Within r2SCAN, a Zn atom (bonded to 4 O; 2.32 Å from the defect) at interstitial H (charge -1; as a hydroxyl; nearest metals Zn at 2.3 Å, Ga at 2.5 Å, Zn at 2.6 Å, In at 2.8 Å and Zn at 2.9 Å) in amorphous indium gallium zinc oxide with an atomic ratio of In:Ga:Zn = 4:2:3 (remark: not checked against measurements; a learned potential made the glass; it may ionize in a larger cell; metals trap two of the electrons, and in HSE06 such forms are almost never as stable as charge +1; includes a lasting rearrangement of the glass; without the cell's charged background, about 0.2 eV higher per unit of positive charge; with the core hole its sign may differ) is found to have an initial-state ΔBE(Zn 1s) vs. the Zn mean in the defect-free film of -0.37 eV and an initial-state Zn 1s core-level binding energy shift relative to the same atom in the defect-free structure of 0.36 eV.
Within r2SCAN + SOC + Boltzmann transport with a constant mean free path, La3Ta2N6 (#139) (geometry optimized at the r²SCAN level) (remark: not checked against measurements) is found to have a transverse ordinary magnetoresistance Δρ/ρ0 (three-axis mean, B × mean free path = 100 T·nm) of 1.1 %, a transverse ordinary magnetoresistance Δρ/ρ0 (three-axis mean, B × mean free path = 1000 T·nm) of 47 %, a three-axis-averaged longitudinal orbital magnetoresistance at Bλ = 100 T·nm of 0.35 % and a three-axis-averaged longitudinal orbital magnetoresistance at Bλ = 1000 T·nm of 7.0 %.
Within transition-state theory on ωB97M-V//r2SCAN+rVV10, the etch step (*O)Si(CH3)3 + HF(g) + HF(g) → *OH + HF(g) + SiF(CH3)3(g) (HF breaking the last Si-O back bond, with a second HF as the proton's relay) on TMS-capped α-cristobalite SiO2(101) (2.4 OTMS/nm², 2.4 OH/nm²) (1.63 nm² slab cell) (remark: r2SCAN+rVV10 missed its lab check on barriers; a higher saddle may lie on the way) is found to have a base-10 logarithm of the forward rate constant in s⁻¹ at 25 °C, with the adsorbed state as the initial state of -12.8, a base-10 logarithm of the forward rate constant in s⁻¹ at 250 °C, with the adsorbed state as the initial state of -2.1 and a base-10 logarithm of the forward rate constant in s⁻¹ at 600 °C, with the adsorbed state as the initial state of 3.6.
Pd2Si (#189) was studied in r2SCAN + defect scattering theory (remark: not checked against measurements; this defect holds the excess only above a site fraction of about 3e-04 at 400 °C; the crystal distorts easily, so it may depend on the cell; may not be converged with the cell's size; a host atom left its site as it relaxed; may depend on the cell's size), where its residual resistivity per atomic per cent of excess Pd, compensated by Pd on 2c Si sites, infinite-dilution limit equals 54.6 micro-ohm cm.